hexagonal pentacopper silicide (P-62m), under uniaxial strain of -1% in the [11-20] direction by HSE → mean atomic volume 11.9 Å3/atom
BaCa2As2 (P-3m1) by SCAN (remark: doubtful: it includes the strain energy of another functional's geometry) → formation energy from the elements -1.37 eV per atom
monoclinic In2Al2N3As (C2) by r²SCAN → calculated density 5.468 g/cm³, mean nearest-neighbour distance 2.039 Å, a 10.57 Å, b-axis lattice constant 5.023 Å, length of lattice vector c 5.073 Å, conventional-cell β 115.4 deg
rhombohedral Mg2Cd2HgTe5 (R3m), -3.6% isotropic strain within the (0001) plane by r²SCAN → frequency of the lowest Γ-point optical mode (negative values denote imaginary frequencies) 17.03 cm⁻¹